DFT results

| crystal | space group | case | method | calculated VBM–CBM gap [eV] | lab value |
|---|---|---|---|---|---|
| thallium bismuth sulfide (TlBiS2) | R3m, no. 160 | - | evGW0@r2SCAN | 1.17 | TlBiS2 (R-3m): band gap 0.4 eV |
| LaAgMo2O8 | I-4 | +3% biaxial strain in the (001) plane, other dimensions held | DD-RSH-CAM | 5.79 | - |